Q: What does BEEF-vdW give for Ga2Te5 (Cmc21) (remark: doubtful: it includes the strain energy of another functional's geometry)?
A: The formation energy from the elements is -0.23 eV/atom.

Task: estimate the vdW-DF-cx result for a neutral bismuth monovacancy in intermetallic Ra₂CdBi₂ (Ibam) (30-atom simulation cell).
Answer: calculated largest Eg near the Fermi energy 0.308 eV and calculated E_LUMO − E_HOMO 0.000 eV

Q: What does r2SCAN+SOC give for the (10-10) surface of Ca2Pd6Ge3 (P-62m) (18.9 Å film)?
A: The work function Φ is 3.66 eV.

Q: What does GGA-PBEsol give for a (110) film of ScPd (about 9 Å thick)?
A: The work function Φ is 2.82 eV.

Task: estimate the v2-sregTM result for ordered Hf₀.₇₅Zr₀.₂₅N (P-6m2).
Answer: DOS within ~0.4 eV of EF 0.247 states/eV per atom

Q: What does GGA-PBEsol give for a nickel atom occupying a palladium lattice site (site 4 of 4) in intermetallic TaPd₃ (P2₁/m) (1 of 24 replaced)?
A: The DOS within ~0.4 eV of EF is 0.435 states/eV per atom.

Q: What does HSE give for the (11-20) face of Sn₃P₄ (tin phosphide) (R-3m) (film thickness 8.2 Å)?
A: The calculated VBM–CBM gap is 0.27 eV.

Task: estimate the r²SCAN result for Zn2SiO4 (R-3).
Answer: mh* (harmonic average over directions) 2.889 m_0

Task: estimate the vdW-DF-C09 result for Sr₂P₂O₇ (C2/m).
Answer: mh* (harmonic average over directions) 2.683 m_0

Task: estimate the HSE result for a scandium atom occupying a niobium lattice site (14-fold site) in intermetallic Nb₄W₂Mo₃ (P-3m1) (1 of 16 replaced).
Answer: energy of substitution 1.43 eV

Q: What does HSE give for the (101) surface of Ge (P42/mnm) (9.7 Å film, hydrogen-capped)?
A: The calculated minimum direct band gap is 2.308 eV and the γ (relative to bulk and molecular H₂) is 0.229 J/m^2.

Task: estimate the BEEF-vdW result for a cesium atom occupying a rubidium lattice site (site 1 of 2) in Rb₂Mo₃As₃ (rubidium molybdenum arsenide) (P-6m2) (1 of 8 replaced).
Answer: DOS within ~0.4 eV of EF 0.575 states/eV per atom

Task: estimate the MACE-MPA-0+D3(BJ) (machine-learned potential) result for a neutral oxygen monovacancy (site 2 of 4) in Mg₃Zn₄O₇ (magnesium zinc oxide) (C2) (pure-element reservoirs, 28-atom supercell).
Answer: energy of formation 4.81 eV

Task: estimate the r2SCAN+SOC result for Cs₂TcF₆ (cesium technetium fluoride) (P-3m1) (remark: doubtful: the average over energy may be far from the value at the Fermi level itself, and can even change the other way).
Answer: DOS within ~0.2 eV of EF 1.555 states/eV per atom

Task: estimate the PET-OMat-S (machine-learned potential) result for intermetallic Ag₃Cu₂ (R-3m).
Answer: elastic stiffness coefficient c44 26.24 GPa, Voigt-Reuss-Hill Poisson ratio ν_VRH 0.370, longitudinal wave speed cL in a polycrystal 3.833 km/s, transverse wave speed cT in a polycrystalline solid 1.740 km/s and Debye temperature from elastic constants 233.9 K

Q: What does SevenNet-l3i5 (machine-learned potential) give for HfZrNiGeSi (Cm)?
A: The bulk modulus is 156 GPa.